Computed values

At the DFT (LDA) level, Hg replacing Cd (site 5 of 5) in Cd5S7Zn2 (P1, #1) (on 1 of 10 sublattice sites) (remark: doubtful: it includes the strain energy of another functional's geometry) shows a ΔE_sub of 0.69 eV.

At the r²SCAN+D3(BJ) level, Zn substituting for In (next to 1 In and 11 Pd) in Pd13In3 (Amm2) (1 in 6) (remark: doubtful: it includes the strain energy of another functional's geometry) shows a ΔE_sub of 0.60 eV.

At the DFT-r2SCAN level, N replacing O (next to 4 Lu) in Ir2Lu2O7 pyrochlore (on 1 of 28 sublattice sites) shows a ΔE_sub of 5.01 eV.

At the MACE-MPA-0 (machine-learned potential) level, Al replacing Pt in L12 Ni3Pt (Pm-3m, #221) (on 1 of 8 sublattice sites) shows a ΔE_sub of -1.33 eV.

At the DFT-r2SCAN level, Mg replacing Ca (8-fold site) in Ca2GaIr2Si (P4mm, #99) (on 1 of 8 sublattice sites) shows a ΔE_sub of 0.68 eV.

According to DFT-HSE06, vanadium replacing Ti in Mo5Nb2Ti (I4/mmm, #139) (on 1 of 4 sublattice sites) has a ΔE_sub of -0.17 eV.

According to PET-OMat-S (machine-learned potential), Li replacing Si in ε-FeSi (on 1 of 16 sublattice sites) has a ΔE_sub of 1.87 eV.

At the r²SCAN+rVV10 level, Ni replacing Ir in Ir3Sn7 (Im-3m, #229) (on 1 of 12 sublattice sites) shows a ΔE_sub of 1.29 eV.

According to MS0, Sc replacing Cd in stannite CdCu2SiTe4 (on 1 of 4 sublattice sites) (remark: doubtful: it includes the strain energy of another functional's geometry) has a ΔE_sub of -0.74 eV.

At the optB86b-vdW level, Sb replacing Ga in wurtzite GaN (on 1 of 18 sublattice sites) (remark: doubtful: it includes the strain energy of another functional's geometry) shows a ΔE_sub of 4.43 eV.

According to r²SCAN+rVV10, Sn replacing P (3-fold site) in BaP3 (C2/m, #12) (on 1 of 24 sublattice sites) has a ΔE_sub of 1.23 eV.

According to DFT-r2SCAN, Ta replacing Te in Fr4O5Te (I4, #79) (on 1 of 4 sublattice sites) (remark: doubtful: the cell's symmetry or starting geometry may have kept it from a lower structure) has a ΔE_sub of -5.27 eV.

According to WC, Pb replacing Sn in O3SnSr (R-3c, #167) (on 1 of 8 sublattice sites) (remark: doubtful: it includes the strain energy of another functional's geometry) has a ΔE_sub of 2.64 eV.

At the DFT-PBEsol level, Li replacing Cu (next to 2 Cu and 10 Pd) in Cu3Pd5 (Cmmm, #65) (on 1 of 12 sublattice sites) shows a ΔE_sub of -0.64 eV.

According to DFT-r2SCAN, Mo replacing Mn in Ga5Mn2 (P4/mbm, #127) (on 1 of 12 sublattice sites) has a ΔE_sub of -0.18 eV.

At the DFT-PBEsol level, Bi replacing Sn in Pd2RhSn3Y3 (P31m, #157) (on 1 of 9 sublattice sites) shows a ΔE_sub of 0.53 eV.